{"compound": "WCo", "space_group": "P6_3/mmc, No. 194", "system": "(10-10) surface, t_film = 4.1 Å", "method": "EAM (force field)", "specific surface energy [J/m²]": 2.35}
{"compound": "La9Ga4", "space_group": "I4/m, No. 87", "system": "(101) surface, t_film = 14.0 Å", "method": "DFT-PBEsol", "specific surface energy [J/m²]": 0.96}
{"compound": "NbPd2Al3", "space_group": "P4/mmm, No. 123", "system": "(101) surface, t_film = 14.1 Å", "method": "DFT (LDA)", "remark": "doubtful: it includes the strain energy of another functional's geometry", "specific surface energy [J/m²]": 2.17}
{"compound": "BaCa2Br6", "space_group": "P-31m, No. 162", "system": "(11-20) surface, t_film = 7.4 Å", "method": "vdW-DF2", "remark": "doubtful: it includes the strain energy of another functional's geometry", "specific surface energy [J/m²]": 0.30}
{"compound": "Ba2AgO4", "space_group": "I4/mmm", "system": "(001) surface, 12.9 Å film", "method": "MACE-MPA-0 (machine-learned potential)", "specific surface energy [J/m²]": 0.49}
{"compound": "PtCu", "space_group": "I4_1/amd, No. 141", "system": "(001) surface, t_film = 3.8 Å", "method": "DFT-r2SCAN", "specific surface energy [J/m²]": 2.01}
{"compound": "W2RuSe4", "space_group": "P-1, No. 2", "system": "(010) surface, t_film = 13.2 Å", "method": "DFT-PBEsol", "specific surface energy [J/m²]": 0.40}
{"compound": "Be2Zn3SSe4", "space_group": "Cm, No. 8", "system": "(010) surface, t_film = 5.7 Å", "method": "DFT-PBEsol", "specific surface energy [J/m²]": 0.48}
{"compound": "MgCd3S3Se", "space_group": "P3m1, No. 156", "system": "(11-20) surface, t_film = 4.1 Å", "method": "DFT-r2SCAN", "specific surface energy [J/m²]": 0.39}
{"compound": "Rh5Cu", "space_group": "C2/m", "system": "(110) surface, 13.6 Å film", "method": "PET-OMAD-S (machine-learned potential)", "specific surface energy [J/m²]": 2.62}
{"compound": "Au5Ag6Zn", "space_group": "Immm", "system": "(001) surface, 12.0 Å film", "method": "BEEF-vdW", "remark": "doubtful: it includes the strain energy of another functional's geometry", "specific surface energy [J/m²]": 0.78}
{"compound": "Sc3SnO", "space_group": "P4/mbm, No. 127", "system": "(101) surface, t_film = 12.7 Å", "method": "DFT-PBEsol", "specific surface energy [J/m²]": 1.32}
{"compound": "silver tantalate (AgTaO3)", "space_group": "P4/mbm, No. 127", "system": "(100) surface, t_film = 11.0 Å", "method": "DFT (LDA)", "remark": "doubtful: it includes the strain energy of another functional's geometry", "specific surface energy [J/m²]": 1.24}
{"compound": "BaPt4In6", "space_group": "I-42m", "system": "(001) surface, 5.0 Å film", "method": "PET-OMat-S (machine-learned potential)", "specific surface energy [J/m²]": 0.77}
{"compound": "HfTi2Al2", "space_group": "P4/mbm, No. 127", "system": "(100) surface, t_film = 7.4 Å", "method": "MACE-MPA-0 (machine-learned potential)", "specific surface energy [J/m²]": 1.83}
{"compound": "ScWO4", "space_group": "Cmmm, No. 65", "system": "(010) surface, t_film = 10.4 Å", "method": "DFT-r2SCAN", "specific surface energy [J/m²]": 0.80}
{"compound": "VCoPtPd", "space_group": "I-4m2", "system": "(100) surface, 3.7 Å film", "method": "DFT-PBEsol", "remark": "doubtful", "specific surface energy [J/m²]": 2.48}
{"compound": "BeZnGe2As4", "space_group": "I-4, No. 82", "system": "(100) surface, t_film = 8.3 Å", "method": "DFT-PBEsol", "specific surface energy [J/m²]": 1.00}
{"compound": "Ag3Cu7", "space_group": "P4mm", "system": "(110) surface, 5.8 Å film", "method": "MEAM (force field)", "specific surface energy [J/m²]": 1.11}
{"compound": "Ca2Ir2GaAl", "space_group": "C2/c, No. 15", "system": "(001) surface, t_film = 4.2 Å", "method": "SG4", "remark": "doubtful: it includes the strain energy of another functional's geometry", "specific surface energy [J/m²]": 1.20}
{"compound": "KVSe2", "space_group": "P6_3/mmc, No. 194", "system": "(11-20) surface, t_film = 5.2 Å", "method": "optPBE-vdW", "remark": "doubtful: it includes the strain energy of another functional's geometry", "specific surface energy [J/m²]": 0.43}
{"compound": "Ga5N2P2Sb", "space_group": "R3m, No. 160", "system": "(11-20) surface, t_film = 5.5 Å", "method": "PET-MAD-S 1.6 (machine-learned potential)", "specific surface energy [J/m²]": 0.52}
{"compound": "ScHfZn2", "space_group": "P4/mmm, No. 123", "system": "(110) surface, t_film = 4.6 Å", "method": "DFT-PBEsol", "specific surface energy [J/m²]": 1.72}
{"compound": "MgCd2S2Te", "space_group": "P3m1, No. 156", "system": "(11-20) surface, t_film = 4.2 Å", "method": "DFT-PBEsol", "specific surface energy [J/m²]": 0.30}
{"compound": "Zn2CdS3", "space_group": "Cmc2_1, No. 36", "system": "(110) surface, t_film = 5.8 Å", "method": "DFT-r2SCAN", "specific surface energy [J/m²]": 0.51}
{"compound": "YScAuAg", "space_group": "F-43m", "system": "(110) surface, 4.9 Å film", "method": "DFT-r2SCAN", "specific surface energy [J/m²]": 1.07}
{"compound": "Rb2N3I", "space_group": "P4/mbm, No. 127", "system": "(100) surface, t_film = 12.4 Å", "method": "DFT-r2SCAN", "specific surface energy [J/m²]": 0.18}
{"compound": "strontium telluride (SrTe)", "space_group": "P6_3/mmc, No. 194", "system": "(10-10) surface, t_film = 8.0 Å", "method": "DFT-PBEsol", "specific surface energy [J/m²]": 0.47}
{"compound": "K2CaSn2S4", "space_group": "C2/m, No. 12", "system": "(100) surface, t_film = 19.5 Å", "method": "DFT-HSE06", "specific surface energy [J/m²]": 0.25}
{"compound": "BeCN2", "space_group": "I-4m2, No. 119", "system": "(100) surface, t_film = 5.9 Å", "method": "DFT-r2SCAN", "specific surface energy [J/m²]": 0.51}
{"compound": "Y2SiSe", "space_group": "I4_1/amd, No. 141", "system": "(110) surface, t_film = 8.1 Å", "method": "HISS", "remark": "doubtful: it includes the strain energy of another functional's geometry", "specific surface energy [J/m²]": 1.37}
{"compound": "YO2", "space_group": "C2/m, No. 12", "system": "(010) surface, t_film = 9.3 Å", "method": "DFT-PBEsol", "specific surface energy [J/m²]": 1.41}